AlAsNP (space group P-6m2, hexagonal), on the lattice of AlBNAs by SCAN => density of states within about 0.2 eV of the Fermi level 0.202 states/eV per atom, mean Fermi velocity 12.73 10⁵ m/s
S₃Se₃Sn₂Ta (space group P3m1, trigonal), at 1.5 GPa by PBE+D3(BJ) => density of states within about 0.2 eV of the Fermi level 0.232 states/eV per atom
Li₂MgSn (space group P4/mmm, tetragonal) by DFT (PBE) => elastic constant C33 36.92 GPa, elastic constant C44 35.95 GPa, Poisson's ratio (Hill average) 0.241, longitudinal speed of sound in a polycrystal 4.208 km/s, transverse speed of sound in a polycrystal 2.457 km/s, elastic Debye temperature 301.9 K
tantalum nitride (space group P6₃/mmc, hexagonal) by PET-OMAD-S (machine-learned potential) => elastic constant C44 219.1 GPa, Poisson's ratio (Hill average) 0.242, longitudinal speed of sound in a polycrystal 6.162 km/s, transverse speed of sound in a polycrystal 3.596 km/s, elastic Debye temperature 540.0 K
CNbTa (space group P2/m, monoclinic), +1% biaxial strain in the (001) plane, other dimensions held by DFT (PBEsol) => mean distance to the nearest neighbour 2.183 Å, shortest distance from C to its first shell of neighbours 2.181 Å, longest distance from C to its first shell of neighbours 2.193 Å
AsBeNa (space group P6₃/mmc, hexagonal) by GW (G0W0 from PBEsol) => computed smallest direct gap 2.155 eV
O₄PtW (space group P2/c, monoclinic), on the lattice of NiWO4 by revPBE => density of states within about 0.4 eV of the Fermi level 0.401 states/eV per atom
Cl₂HgNa (space group P4/mmm, tetragonal) by PET-OMat-S (machine-learned potential) => shear modulus (Hill average) 4.89 GPa, Young's modulus (Hill average) 13.83 GPa, elastic constant C11 34.80 GPa, elastic constant C12 18.24 GPa, elastic constant C13 25.57 GPa, elastic constant C33 37.78 GPa
Te₄TiZr, two-dimensional structure, -1.2% biaxial strain in its plane by r2SCAN+D3(BJ)-ATM (remark: doubtful) => lowest optical phonon at the zone centre (negative if imaginary) 57.30 cm⁻¹
Mo₃NbS₇Se (space group Pm, monoclinic) by GFN1-xTB (tight binding) (remark: doubtful: it relaxed to a cell whose proportions differ from the given one's by over 8%) => volume 17.5 Å³ per atom
CoPdRu₂Si₈ (space group R3m, rhombohedral), at 9 GPa by PET-OMat-S (machine-learned potential) => volume 14.1 Å³ per atom
GaO₃Sc (space group C2/c, monoclinic) by DFT-LDA => computed band gap 2.70 eV
HfTi2O6 (space group C222), at 1 GPa by DFT-LDA => computed smallest direct gap 3.791 eV
In2GaAlSbAs3 (space group Cm) by MACE-MPA-0 (machine-learned potential) => volume 28.1 Å³ per atom
2H-aluminum phosphide by r2SCAN+D4 => volume 20.3 Å³ per atom
Co₃Li₄MnO₈ (space group R-3m, rhombohedral), -1% biaxial strain in the (0001) plane by DFT (PBE) => lattice constant a 5.664 Å, lattice constant c 14.18 Å, density 4.898 g/cm³, mean distance to the nearest neighbour 1.978 Å, shortest distance from Co to its first shell of neighbours 1.937 Å, longest distance from Co to its first shell of neighbours 1.944 Å